Computed values

hexagonal Cs$_{6}$AgAuO$_{2}$ (P-6m2, no. 187)
functional: DD-r2SCANH
computed lowest direct bandgap: 3.077 eV